{"compound": "α-quartz SiO2(10-10) with 7.6 vicinal silanols per nm²", "system": "etch step (*O)3Si(OH) + HCl(g) → (*O)2SiCl(OH) + *OH (HCl breaking the Si-O back bond), 1.31 nm² cell", "method": "transition-state theory on RPBE//r2SCAN+rVV10", "remark": "r2SCAN+rVV10 missed its lab check on barriers", "log10(r/s⁻¹) for barrier crossing per vacant site from the gas at 1 Torr and 25 °C": -41.1, "log10(r/s⁻¹) for barrier crossing per vacant site from the gas at 1 Torr and 250 °C": -22.4, "log10(r/s⁻¹) for barrier crossing per vacant site from the gas at 1 Torr and 600 °C": -12.4}
{"compound": "Ge(110) with every top Ge atom bearing a single H", "system": "etch step Br2(g) → Br (held as an anion, near the surface but with no covalent bond to it) + Br (on the site's own Ge and its neighbour Ge), with the surface's Ge-Ge (the named bond) parted (the first reaction of Br2 near the Ge-Ge chain bond of (*Ge)(*GeH)2GeBr), 1.36 nm² surface cell", "method": "transition-state theory on RPBE//r2SCAN+rVV10", "remark": "r2SCAN+rVV10 missed its lab check on barriers; a lower path may exist; another bond may react more easily", "log10(rate/s⁻¹) per free site, from the gas at 1 Torr and 25 °C": -14.5, "log10(rate/s⁻¹) per free site, from the gas at 1 Torr and 250 °C": -7.4, "log10(rate/s⁻¹) per free site, from the gas at 1 Torr and 600 °C": -3.5}
{"compound": "(110) face of GaAs with no preadsorbed species", "system": "etch step PF3(g) → F (on 1 Ga) + PF2 (on 1 As) (PF3 breaking its P-F bond), 1.35 nm² surface cell", "method": "transition-state theory on RPBE//r2SCAN+rVV10", "remark": "not checked against measurements", "log10(r/s⁻¹) for barrier crossing per vacant site from the gas at 1 Torr and 25 °C": -15.1, "log10(r/s⁻¹) for barrier crossing per vacant site from the gas at 1 Torr and 250 °C": -8.0, "log10(r/s⁻¹) for barrier crossing per vacant site from the gas at 1 Torr and 600 °C": -4.0}
{"compound": "β-Si3N4(0001) terminated with 6.0 NH2 and 6.0 NH groups per nm²", "system": "reaction N-Ti(NH2)(NMe2)2* + NH3 → N-Ti(NH2)2(NMe2)* + HNMe2 (co-reactant's ligand exchange; following N-H* + Ti(NMe2)4 → N-Ti(NMe2)3* + HNMe2 and then N-Ti(NMe2)3* + NH3 → N-Ti(NH2)(NMe2)2* + HNMe2; the grafted Ti is bonded to one NH of the surface), 1.50 nm² supercell", "method": "transition-state theory on HSE06-D3(BJ)//r2SCAN+rVV10 with a CCSD(T) cluster correction", "remark": "r2SCAN+rVV10 missed its lab check on barriers", "log10(r/s⁻¹) per free site from the gas at 1 Torr and 100 °C": -7.0, "log10(r/s⁻¹) per free site from the gas at 1 Torr and 200 °C": -5.0, "log10(r/s⁻¹) per free site from the gas at 1 Torr and 300 °C": -3.6, "log10(r/s⁻¹) per free site from the gas at 1 Torr and 400 °C": -2.6, "log10(kf/s⁻¹) at 100 °C starting from the adsorbed pre-reaction complex": -0.8, "log10(kf/s⁻¹) at 200 °C starting from the adsorbed pre-reaction complex": 1.9}
{"compound": "clean InP(110) surface", "system": "reaction SbH3(g) → SbH2* + H* (dissociative adsorption; SbH2 goes to the In atom and H to the P atom) at two bonded surface atoms (bare In and bare P), 1.47 nm² supercell", "method": "transition-state theory on RPBE//r2SCAN+rVV10", "remark": "r2SCAN+rVV10 missed its lab check on barriers", "log10(r/s⁻¹) per free site from the gas at 1 Torr and 400 °C": -3.9, "log10(r/s⁻¹) per free site from the gas at 1 Torr and 550 °C": -2.7, "log10(r/s⁻¹) per free site from the gas at 1 Torr and 700 °C": -1.8}
{"compound": "Cl/Si(001)-(2×1) surface", "system": "reaction P(SiH3)3(g) + Cl* → P(SiH3)2* + SiH3Cl(g) (exchange with a surface group; the two bonds swap partners) at a surface Si atom, 2.36 nm² supercell", "method": "transition-state theory on r2SCAN+rVV10", "remark": "not checked against measurements", "log10(r/s⁻¹) per free site from the gas at 1 Torr and 400 °C": -9.9, "log10(r/s⁻¹) per free site from the gas at 1 Torr and 600 °C": -7.9, "log10(r/s⁻¹) per free site from the gas at 1 Torr and 800 °C": -6.5, "log10(r/s⁻¹) per free site from the gas at 1 Torr and 1000 °C": -5.6, "log10(kf/s⁻¹) at 400 °C starting from the adsorbed pre-reaction complex": -0.9, "log10(kf/s⁻¹) at 600 °C starting from the adsorbed pre-reaction complex": 1.4}
{"compound": "chlorinated monoclinic HfO2(-111), with 9.2 Cl per nm²", "system": "ligand transfer Cl* + Zn(CH3)2 → CH3* + ZnCl(CH3), which hands CH3 to a top Hf atom (originally bonded to 4 O and 3 Cl), 1.31 nm² cell", "method": "transition-state theory on r2SCAN+rVV10", "remark": "this method missed its lab check on barriers; includes the strain of a crowded layer; the products lie above the transition state", "log10(rate/s⁻¹) per free site, from the gas at 1 Torr and 150 °C": -6.5, "log10(rate/s⁻¹) per free site, from the gas at 1 Torr and 250 °C": -5.2, "log10(rate/s⁻¹) per free site, from the gas at 1 Torr and 350 °C": -4.2, "log10 of the rate coefficient in s⁻¹ for crossing the activation barrier from the adsorbed state, 150 °C": 0.4, "log10 of the rate coefficient in s⁻¹ for crossing the activation barrier from the adsorbed state, 250 °C": 2.5, "log10 of the rate coefficient in s⁻¹ for crossing the activation barrier from the adsorbed state, 350 °C": 3.9}
{"compound": "hydroxylated α-Al2O3(0001) surface with 15.3 nm⁻² of bridging OH", "system": "reaction O-H* + Si3H8 → O-SiH2(SiH3)* + SiH4 (first ligand exchange), 1.37 nm² supercell", "method": "transition-state theory on HSE06-D3(BJ)//r2SCAN+rVV10", "remark": "r2SCAN+rVV10 missed its lab check on barriers; this method's largest rise lies between other states", "log10(r/s⁻¹) per free site from the gas at 1 Torr and 100 °C": -9.9, "log10(r/s⁻¹) per free site from the gas at 1 Torr and 200 °C": -7.9, "log10(r/s⁻¹) per free site from the gas at 1 Torr and 300 °C": -6.5, "log10(r/s⁻¹) per free site from the gas at 1 Torr and 400 °C": -5.5, "log10(kf/s⁻¹) at 100 °C starting from the adsorbed pre-reaction complex": -6.4, "log10(kf/s⁻¹) at 200 °C starting from the adsorbed pre-reaction complex": -2.6}
{"compound": "H-covered Si(001)-2×1", "system": "reaction GaCH3(g) + H* → GaH(CH3)* (insertion in a surface bond) at a surface Ge atom next to Ge, 2.36 nm² cell", "method": "transition-state theory on RPBE//r2SCAN+rVV10", "remark": "not checked against measurements", "log10(r/s⁻¹) per free site from the gas at 1 Torr and 400 °C": -3.9, "log10(r/s⁻¹) per free site from the gas at 1 Torr and 600 °C": -2.4, "log10(r/s⁻¹) per free site from the gas at 1 Torr and 800 °C": -1.4, "log10(r/s⁻¹) per free site from the gas at 1 Torr and 1000 °C": -0.6}
{"compound": "H-terminated diamond(111), one H per top-layer C atom", "system": "etch step (*C)3CH + H(g) → (*C)2CH2 + *C• (H• breaking the C-C back bond), 0.88 nm² surface cell", "method": "transition-state theory on RPBE//r2SCAN+rVV10", "remark": "r2SCAN+rVV10 missed its lab check on barriers; a lower path may exist; semilocal DFT tends to lower or remove radicals' barriers", "log10(r/s⁻¹) for barrier crossing per vacant site from the gas at 1 Torr and 25 °C": -33.6, "log10(r/s⁻¹) for barrier crossing per vacant site from the gas at 1 Torr and 250 °C": -17.1, "log10(r/s⁻¹) for barrier crossing per vacant site from the gas at 1 Torr and 600 °C": -8.3}